Simulation summary

TASK gives interstitial O near the interface of SiO2 on the polar faces of GaN (3.0 Å into the GaN from interface 1, the Ga face, (0001), of GaN against SiO2, bonded to 4 Ga at charge +2, bonded to 3 Ga + 1 N at charge 0) (remark: one site in one model; includes a wider rearrangement of the stack; the defect moves or rebonds away from this site; the same calculation in HSE06 missed its lab check) a transition level above valence band of GaN (+2/+1) of 0.97 eV and a transition level above valence band of GaN (+1/0) of 2.13 eV.